{"formula": "PaBO4", "sg": "No. 141", "xc": "HSE", "cell volume per atom [Å³/atom]": 10.8}
{"formula": "Li60AuNb11O60", "sg": "No. 10", "xc": "HSE", "calculated energy gap including spin-orbit interaction [eV]": 3.39}
{"formula": "strontium manganese trioxide (SrMnO3)", "sg": "No. 20", "xc": "r²SCAN+U", "ΔHf [eV per atom]": -2.55}
{"formula": "K2PtCl6-type rubidium hexachlorozirconate", "xc": "r²SCAN+rVV10", "total magnetic moment per atom [μ_B/atom]": 0.00}
{"formula": "YBi(BO3)2", "sg": "No. 148", "xc": "r²SCAN", "cell volume per atom [Å³/atom]": 12.4}
{"formula": "Mg6TiO8", "sg": "No. 63", "xc": "r²SCAN", "modulus of elasticity in shear [GPa]": 111, "Young's modulus of elasticity [GPa]": 268}
{"formula": "Cu2ZnSiTeSe3", "sg": "Cm", "xc": "r²SCAN", "bulk modulus K [GPa]": 67}
{"formula": "Li3Zn4GaAl2Si10S10", "sg": "No. 12", "xc": "HSE", "calculated minimum direct band gap [eV]": 1.18}
{"formula": "La2MnTaO6", "sg": "P21/c", "xc": "r²SCAN", "cell volume per atom [Å³/atom]": 13.3}
{"formula": "Ag2HfO3", "sg": "C2/m", "xc": "r²SCAN", "cell volume per atom [Å³/atom]": 15.0}
{"formula": "GeRuO4", "sg": "No. 65", "xc": "r²SCAN", "density ρ [g/cm^3]": 6.57, "E_hull (compound itself excluded from the hull) [meV atom⁻¹]": 61, "atomisation energy per atom [eV per atom]": 5.03}
{"formula": "Lu5Si4", "sg": "No. 62", "xc": "r²SCAN", "ΔHf [eV per atom]": -0.78}
{"formula": "HgS8", "sg": "No. 1", "case": "no spin", "xc": "r²SCAN+rVV10", "cell volume per atom [Å³/atom]": 25.4}
{"formula": "delafossite LuAgO2", "sg": "No. 166", "xc": "HSE", "calculated minimum direct band gap [eV]": 4.37, "calculated energy gap including spin-orbit interaction [eV]": 3.47}
{"formula": "Ra2P2S6", "sg": "P21/c", "case": "(110) surface", "xc": "r²SCAN+rVV10", "surface energy per unit area [J/m²]": 0.30}
{"formula": "caesium nitrate (CsNO3)", "sg": "No. 144", "xc": "r²SCAN+rVV10", "calculated minimum direct band gap [eV]": 4.00}
{"formula": "CaMgGaTaO6", "sg": "No. 7", "case": "(010) surface plane, against: SiC", "xc": "band alignment (HSE06, as a correction to r²SCAN)", "remark": "about 0.5 eV less on a face of like energy", "lower of the electron and hole barrier heights from cubic SiC calculated with HSE06 [eV]": 1.35}
{"formula": "SnGe3Se4", "sg": "No. 6", "case": "(100) surface plane, against: TiO2", "xc": "HSE06, as a correction to r²SCAN+rVV10", "remark": "from the mean of two unlike faces", "HSE06 ionization potential [eV]": 4.95, "EA (HSE06) [eV]": 3.77}
{"formula": "Y4GaTe3", "sg": "Cmcm", "case": "(010) surface", "xc": "r²SCAN", "r²SCAN adsorption energy E_ads of molecularly adsorbed NH3 [eV]": -0.83}
{"formula": "BaWS4", "sg": "No. 142", "xc": "r²SCAN", "bulk modulus K [GPa]": 20}
{"formula": "LiRh3O6", "sg": "Pnma", "xc": "r²SCAN", "bulk modulus K [GPa]": 163}
{"formula": "YMgAlSiO6", "sg": "No. 73", "xc": "r²SCAN", "modulus of elasticity in shear [GPa]": 95, "Young's modulus of elasticity [GPa]": 241}
{"formula": "CeNi2Zn3", "sg": "No. 191", "case": "(10-10) surface plane", "xc": "RPBE", "RPBE adsorption energy of N [eV]": -1.14}
{"formula": "HfNi6Pd4ZnAl8", "sg": "I-4", "xc": "r²SCAN", "cell volume per atom [Å³/atom]": 13.2}
{"formula": "K2Os2O9", "sg": "C2/c", "xc": "r²SCAN", "remark": "the crystal is unstable", "reaction energy for O2 evolution [eV per molecule]": 0.23}
{"formula": "Sr2TeSe", "sg": "No. 166", "case": "rubidium-on-strontium substitution", "xc": "r²SCAN, against HSE06's band edges", "acceptor level above the VBM [eV]": 0.34, "deepest defect transition level, from the nearer of the VBM and CBM [eV]": 0.34}
{"formula": "orthorhombic Ag3Sn", "xc": "r²SCAN", "density ρ [g/cm^3]": 9.76, "E_hull (compound itself excluded from the hull) [meV atom⁻¹]": 19, "atomisation energy per atom [eV per atom]": 2.95, "N(EF) [per eV per atom]": 0.26, "measured": "density 9.93 g/cm³ (Cu3Ti type (oP8))"}
{"formula": "Y2CrO6", "sg": "No. 11", "case": "(001) surface plane", "xc": "r²SCAN", "energy of adsorption Ead of H bound to an anion [eV]": -0.55}
{"formula": "AlTiO3", "sg": "R32", "xc": "r²SCAN", "largest site-resolved magnetic moment [Bohr magnetons]": 0.66, "magnetisation μ0M [T]": 0.25, "energetic preference for ferromagnetism over the lowest-lying alternative ordering [meV per magnetic atom]": 34}
{"formula": "Ba3ScZr2O8F", "sg": "No. 99", "xc": "HSE", "cell volume per atom [Å³/atom]": 14.7}
{"formula": "Ba2RuGe3", "sg": "No. 189", "case": "(11-20) surface plane", "xc": "r²SCAN", "remark": "perhaps lowered by a distortion", "surface energy per unit area [J/m²]": 0.54}
{"formula": "ScSnSbO6", "sg": "No. 102", "case": "(100) surface plane", "xc": "r²SCAN", "surface energy per unit area [J/m²]": 1.42}